At the optB86b-vdW level, V3Sb2 in R-3m, rhombohedral (remark: doubtful: it includes the strain energy of another functional's geometry) shows a formation enthalpy of -0.15 eV atom⁻¹.
At the rev-vdW-DF2 level, a 2D sheet of AlBCO in P3m1, trigonal (3 ML) shows a cleaving energy of 0.45 J/m².
According to HSE, Pb substituting for Li (site 1 of 2) in NaAg3Li4S4 in P-43m (12.5% Pb) (remark: doubtful) has a cell spin magnetic moment of 0.499 Bohr magnetons and a max. atomic spin moment m_s of 0.161 Bohr magnetons.
According to GGA-PBE, SnPb3Mg2S6 in P3m1, trigonal has a lattice constant a of 4.030 Å and a c of 20.16 Å.